DFT results

| Compound | Space group | Case | Method | Mean density of states in a window of roughly ±0.4 eV centred on EF [states/eV per atom] | Degree of spin polarisation around EF [%] | net spin magnetic moment per cell [Bohr magnetons] | Largest local spin magnetic moment μ_spin [Bohr magnetons] |
|---|---|---|---|---|---|---|---|
| vanadium nickel silicide V₃Ni₄Si₄ | Immm, #71 | Ga_Si (8-fold site), substituted fraction x = 1/12 | hybrid DFT (HSE06) | 0.296 | 5.39 | 15.83 | 2.062 |